Computed values

PBEsol run on BeZnSeTe (Pmm2), +0.5% uniaxial deformation along [001] finished: V/N = 22.2 Å³/atom
PBEsol run on α-magnesium sesquicarbide, biaxially strained by -1.2% in the (001) plane finished: V/N = 12.3 Å³/atom
PBEsol run on ZrIr2Ga (I4/mmm) finished: V/N = 15.5 Å³/atom
HSEsol run on CdSnS2 (P4/mmm) finished: V/N = 21.5 Å³/atom
r2SCAN run on K2MgC2O6 (R-3m) finished: V/N = 11.9 Å³/atom
PET-OMat-S (machine-learned potential) run on AlBN2 (P3m1), at a pressure of 2.5 GPa finished: V/N = 8.3 Å³/atom
HSE12s run on Pb2HgSeTe2 (P1) finished: V/N = 32.9 Å³/atom
r2SCAN run on LiYRhSb (F-43m) finished: V/N = 18.1 Å³/atom
Stillinger-Weber (force field) run on ordered Zn0.5Hg0.5Se (P3m1) finished: V/N = 25.3 Å³/atom
PBEsol run on Ti5Ru4Al (P4/mmm) finished: V/N = 14.4 Å³/atom
PBEsol run on InAl4As2Sb3 (Cm), -1% uniaxial strain along [010] finished: V/N = 27.2 Å³/atom
EAM (force field) run on Mg2PdAuAl (C2/c) (remark: doubtful: it relaxed to a cell whose proportions differ from the given one's by over 8%) finished: V/N = 19.8 Å³/atom
BEEF-vdW run on ScZn2 (Cmmm) finished: V/N = 17.8 Å³/atom
r2SCAN run on Ru4TiO8 (C2/m) finished: V/N = 11.5 Å³/atom
TM run on BaPtIn3 (I4mm) finished: V/N = 26.2 Å³/atom
r2SCAN run on B3 magnesium selenide, biaxially strained by -2.4% in the (111) plane finished: V/N = 25.4 Å³/atom
B3LYP+SOC run on CdIn2GeSbAs3 (Cm), -1.5% uniaxial deformation along [010] finished: V/N = 29.7 Å³/atom
r2SCAN run on Tl2SeSO5 (P1) finished: V/N = 19.1 Å³/atom
MACE-MPA-0 (machine-learned potential) run on BeCd4Se3Te2 (Imm2) finished: V/N = 29.7 Å³/atom
r2SCAN run on Mg3HgZn4Te8 (P3m1) finished: V/N = 31.4 Å³/atom
PBEsol run on IrAg3 (Cmmm) finished: V/N = 15.8 Å³/atom
PET-MAD-S 1.6 (machine-learned potential) run on LaAgTe (P4/nmm) finished: V/N = 30.1 Å³/atom
HSEsol run on NiRu3Cu8 (P-3m1) finished: V/N = 11.8 Å³/atom
vdW-DF3-opt2 run on BaCa2Mg (Fm-3m) finished: V/N = 37.0 Å³/atom